Calculations on LiPbSi [P63/mmc, #194] with LDA yield a volume per atom of 20.5 Å3/atom.
Calculations on Ga3P2As [C2221, #20] with HSE06@PBE yield a calculated band gap of 1.87 eV.
With PET-OMat-S (machine-learned potential), we obtain for BaMnPbBi [Imm2] (remark: doubtful: it relaxed to a cell whose proportions differ from the given one's by over 8%; without LO-TO splitting) a highest Γ-point phonon frequency of 169 cm-1.
With PBE, we obtain for ZrVMo2Si4 [Pmm2] a volume per atom of 15.4 Å3/atom.
Calculations on Au7Pd3Sn2Bi3 [P3m1] with PET-OMAD-S (machine-learned potential) yield a C11 of 113.8 GPa, a C12 of 108.2 GPa, a C13 of 78.33 GPa, a C33 of 137.5 GPa and a C44 of 6.94 GPa.
With PBEsol, we obtain for an ultrathin sheet of Ge2CO2 (biaxially strained in plane by -3%) (remark: without LO-TO splitting) a highest Γ-point phonon frequency of 869 cm-1.
With optB88-vdW, we obtain for WCoPtNi [Pmmm, #47] (lattice fixed to that of FeCoPtNi) a net magnetic moment μ of 0.00 μB per atom.
Calculations on ZrMoS4 [Cm] with PBE+D3(BJ) yield an electronic density of states near the Fermi level (within about 0.2 eV) of 0.563 states/eV per atom.
With GFN1-xTB (tight binding), we obtain for Sn2Si [Imma, #74] (ε_[010] = +1%, uniaxial) a strain energy per atom of 0.490 meV per atom and a longitudinal stress in uniaxial tension (+) or compression (−) of 0.566 GPa.
Calculations on YPdSn [F-43m, #216] with PBEsol yield a volume per atom of 23.4 Å3/atom.
With PBEsol, we obtain for Fe5Co2Pd2Ni [Amm2, #38] (ε_[100] = -2%, uniaxial) a net magnetic moment μ of 1.83 μB per atom.
Calculations on TiTa2Nb2N5 [C2/m, #12] with SevenNet-0 (machine-learned potential) yield a volume per atom of 10.8 Å3/atom.
Calculations on Ga5AlP6 [C222, #21] (under biaxial strain of +2.4% in the (001) plane) with HSE06@PBE yield a calculated lowest direct band-gap energy E_dir of 1.998 eV.
With HSE03, we obtain for CsLiCoF4 [P4/mmm, #123] (under 1.5 GPa pressure) a calculated band gap of 0.00 eV.
With r2SCAN, we obtain for NiAgCu2 [P2, #3] (remark: doubtful: it includes the strain energy of another functional's geometry) an enthalpy of formation of 0.17 eV per atom.
With PET-MAD-S 1.6 (machine-learned potential), we obtain for SnGeSi4N8 [Pm, #6] (remark: without LO-TO splitting) a highest Γ-point phonon frequency of 1050 cm-1.
Calculations on TiVMoN3 [P3m1] with PBE yield an enthalpy of formation of -0.97 eV per atom.
With PBEsol, we obtain for BaSrHf2O6 [P4/mmm, #123] (under biaxial strain of -1% in the (001) plane) a calculated lowest direct band-gap energy E_dir of 3.748 eV.
With PW91, we obtain for NbP [P63/mmc] (started as wurtzite) an enthalpy of formation of -0.59 eV per atom.
With PBE, we obtain for GaIn2BP4 [Cm, #8] (under 4 GPa pressure) a volume per atom of 19.9 Å3/atom.
Calculations on Cu6SeS5 [Cm, #8] with r2SCAN yield an enthalpy of formation of -0.28 eV per atom.
Calculations on WTiO4 [Pmn21, #31] (under 4 GPa pressure) with r2SCAN yield a unit-cell edge length a of 2.842 Å, a unit-cell edge length b of 9.497 Å, a lattice parameter c of 4.753 Å, a calculated density of 7.654 g/cm³, an average nearest-neighbor distance ⟨dNN⟩ of 1.935 Å and a minimum first-shell distance around O of 1.893 Å.
Calculations on MgCd2SeTe2 [P3m1, #156] (ε_[1-100] = -1.6%, uniaxial) with BLYP yield a calculated lowest direct band-gap energy E_dir of 0.576 eV.
With MACE-MPA-0 (machine-learned potential), we obtain for MgZnO2 [P3m1, #156] (ε_[0001] = +0.8%, uniaxial) a strain energy per atom of 0.301 meV per atom and a longitudinal stress in uniaxial tension (+) or compression (−) of 0.993 GPa.